Crystal	Space group	Case	Method	Remark	Result
tetragonal Ti$_4$AuAg	P4/mmm	-	DFT (r2SCAN)	-	volume 17.0 Å³/atom
cubic Mg$_3$NiO$_4$	Pm$\bar{3}$m	+3% uniaxial strain along [110], other dimensions held	r2SCAN+rVV10	-	largest spin moment on one atom 1.579 μB; energy relative to the unstrained cell 8.707 meV/atom; uniaxial stress, positive in tension 9.888 GPa
tetragonal Sr$_3$V$_2$O$_6$	I4/mmm	-	r2SCAN+rVV10	-	density of states within about 0.4 eV of the Fermi level 0.365 states/eV per atom; spin polarisation near the Fermi level 80.22 %; largest spin moment on one atom 1.415 μB
tetragonal Mg$_5$CdPt$_4$Au$_2$	I4/mmm	at 15 GPa	HSEsol	doubtful	density of states within about 0.4 eV of the Fermi level 0.188 states/eV per atom
hexagonal HfTiP	P$\bar{6}$2m	-	PET-MAD-S 1.6 (machine-learned potential)	-	shear modulus (Hill average) 74.13 GPa; Young's modulus (Hill average) 189.2 GPa; elastic constant C11 235.3 GPa; elastic constant C12 80.92 GPa; elastic constant C13 108.6 GPa; elastic constant C33 200.1 GPa
orthorhombic CoGaS	Pmn2$_1$	-	hybrid DFT (HSE06)	-	shear modulus (Hill average) 74.20 GPa; Young's modulus (Hill average) 182.9 GPa; Poisson's ratio (Hill average) 0.233; longitudinal speed of sound in a polycrystal 5.819 km/s; transverse speed of sound in a polycrystal 3.434 km/s; elastic Debye temperature 468.5 K
Ti2Pb	Cmcm	-	DFT-PBEsol	without LO-TO splitting	highest zone-center phonon 253 cm-1
cubic CaMgAgLa	F$\bar{4}$3m	-	hybrid DFT (HSE06)	-	calculated band gap 0.00 eV
tetragonal MgIn$_2$S$_4$	P$\bar{4}$2m	-	LMBJ	-	calculated band gap 2.97 eV
monoclinic Mg$_2$GaGe	C2	-	WC	-	density of states within about 0.4 eV of the Fermi level 0.230 states/eV per atom
rhombohedral B$_5$PAs$_3$Sb	R3m	-	r2SCAN+D3(BJ)-ATM	-	hole mass (harmonic mean over directions) 0.277 m_e
InSb3STeSe4	Cm	-	r2SCAN+D3(BJ)-ATM	-	formation energy -0.36 eV/atom
rhombohedral GeC	R$\bar{3}$m	-0.5% biaxial strain in the (0001) plane	DFT (r2SCAN)	-	lattice constant a 3.212 Å; lattice constant c 16.41 Å; density 5.751 g/cm³; mean distance to the nearest neighbour 1.782 Å; shortest distance from Ge to its first shell of neighbours 1.990 Å; longest distance from Ge to its first shell of neighbours 1.990 Å
tetragonal MgCdPt$_2$In$_2$	P$\bar{4}$m2	-	DFT (r2SCAN)	-	density 9.794 g/cm³; mean distance to the nearest neighbour 2.744 Å
FrLiZnTeSe	C2221	-	DFT-PBEsol	-	static dielectric constant 10.8
monoclinic Ga$_2$Se$_3$	-	+4.5% biaxial strain in the (010) plane	PBEsol+D3	-	energy relative to the unstrained cell 25.55 meV/atom; mean in-plane stress, positive in tension 3.487 GPa